First-principles data

DFT (r2SCAN) run on Pd2PtBi2 (R-3m) finished: ε1 at 633 nm = -13, Im(ε) at 633 nm = 19
DFT (r2SCAN) run on ZnK₂Si₄O₁₀ (P2₁2₁2₁) finished: mh* along a = 14 m_e, mh* (∥ b) = 22 m_e, m*h,∥c = 39 m_e
DFT (r2SCAN) run on Cu₂Ge (Pnma) finished: average QTAIM atomic volume of Cu = 12.0 Å3, average QTAIM atomic volume of Ge = 15.7 Å3
r2SCAN+rVV10 run on ZrLaAs (P4/nmm) finished: shear modulus = 44.7 GPa, Young's modulus = 113 GPa, negative ratio of transverse to axial strain = 0.26, ρ = 6.80 g/cm³, bulk modulus −V(∂P/∂V) = 78.5 GPa, AU = 0.57
DFT (r2SCAN) run on Ga₃NiCaGe (I4mm) (remark: metallic, and in good metals electrons carry most of the heat) finished: bulk-to-shear modulus ratio = 1.80, longitudinal sound velocity vL = 4.76 km/s, sound velocity vT (shear mode) = 2.69 km/s, average speed of sound = 2.99 km/s, θ_Debye = 343 K, minimum phonon thermal conductivity = 0.84 W m-1 K-1
r2SCAN+rVV10 run on Mn₂RaSb₂ (I4/mmm), 121Sb Mössbauer spectroscopy finished: isomer shift at Sb nuclei (InSb standard) = 1.25 mm/s, Sb quadrupole coupling constant = 0.37 mm/s, Vzz at the Sb nucleus = -0.84 ×10²¹ V/m², Sb-site field-gradient asymmetry parameter = 0.00
r2SCAN+rVV10 run on Na3NpCl6 (R-3) finished: effective density of states for holes at T = 300 K = 8.1e+20 cm^-3, valence-band separation Ev1 − Ev2 within the VBM spin channel = 0.08 eV, energy separation between the spin-up and spin-down valence-band maxima = 2.91 eV
r2SCAN shifted to the HSE06 gap run on MgZr2O5 (Cmcm) finished: n (E ∥ a, λ = 589 nm) = 1.90, nb(589 nm) = 1.96, refractive index nc at 589 nm = 1.89
r2SCAN+U run on TiNiLi₂O₄ (P2/m) finished: antiferromagnetic-to-paramagnetic transition temperature = 18 K, TMF = 37 K, Curie–Weiss temperature = 5.9 K, spin-wave bandwidth = 16 meV, maximum spin wave speed c_max = 3.0 km/s, magnon velocity (minimum) = 0.16 km/s
r2SCAN+rVV10 run on C11H17NO (C2) finished: elastic stiffness constant C11 = 17.8 GPa, elastic stiffness constant C12 = 4.9 GPa, elastic stiffness constant C13 = 7.7 GPa, elastic stiffness constant C22 = 16.1 GPa, elastic stiffness constant C23 = 7.3 GPa, elastic stiffness constant C33 = 16.7 GPa
r2SCAN+rVV10 run on ScSbTe (I4/mmm) finished: nearest-neighbour Sb–Sb distance = 2.92 Å, dNN(Sc–Te) = 3.04 Å
DFT (r2SCAN) run on Al₇Ag (R-3m) finished: volume per atom = 16 Å^3/atom
r2SCAN+U run on Ni2Mn3Ti(PO4)6 (P1) finished: theoretical VBM–CBM gap = 0.8 eV
r2SCAN+U run on cryolite-type sodium hexafluorochromate(III) finished: elastic stiffness constant C46 = -1.8 GPa
DFT (r2SCAN) run on FeLa₃ (P-1) finished: ε1 at 633 nm = -0.81, Im(ε) at 633 nm = 22
r2SCAN+rVV10 run on Tl3MnSn2Te6 (C2/m) finished: 6s-projected local density of states at the Fermi level per eV per thallium atom = 0.16, 6p-projected local density of states at the Fermi level per eV per thallium atom = 0.18, 3d-projected local density of states at the Fermi level per eV per manganese atom = 0.41, 5s-projected local density of states at the Fermi level per eV per tin atom = 0.44, 5p-projected local density of states at the Fermi level per eV per tin atom = 0.066, 5s-projected local density of states at the Fermi level per eV per tellurium atom = 0.013
DFT (r2SCAN) run on NiCu₅S₄ (Pmmn) finished: net magnetization = 0.0 Bohr magnetons per atom
DFT (r2SCAN) run on Ga₄RhSr (Cmcm) finished: Fermi-level density of states = 0.39 per eV per atom
DFT (r2SCAN) run on La4AuZn (Pnma) finished: electronic density of states N(EF) with SO coupling = 0.98 per eV per atom
r2SCAN+U run on CsFeScF6 (C2) finished: Cs 5p electron count per atom (filled states) = 6.0, occupied Cs 5p band center relative to the valence band maximum = -7.52 eV, Fe 3d electron count per atom (filled states) = 6.1, occupied Fe 3d band center relative to the valence band maximum = -3.34 eV, Sc 3d electron count per atom (filled states) = 1.0, occupied Sc 3d band center relative to the valence band maximum = -5.63 eV
DFT (r2SCAN) run on SnAu₄Ag₂Ca (R-3m) finished: unscreened Drude plasma energy = 5.35 eV, lowest unscreened intraband plasma energy over electric-field directions = 5.23 eV, lowest bulk plasmon energy = 10.75 eV, quasi-static Q_LSPR (−ε1/ε2) at 633 nm = 0.80, solar absorptivity of the opaque material = 27 %, visible light transmittance of a 10 nm film = 20 %
r2SCAN shifted to the HSE06 gap run on CsAsBrF₃ (P-1) finished: static index of refraction (electronic only) = 1.68, high-frequency dielectric constant ε∞ = 2.84, 589 nm refractive index = 1.72, long-wavelength birefringence = 0.146, birefringence Δn at 589 nm = 0.169, Abbe number (νd) = 28
r2SCAN+U run on CrGaZnO₄ (Imma) finished: site-averaged Cr spin moment (incl. induced contributions) = 3 μB
DFT (r2SCAN) run on Co₄Y₂Ge₃P (P4mm) finished: magnetization = 0.12 T, DOS spin polarization at EF = 23 %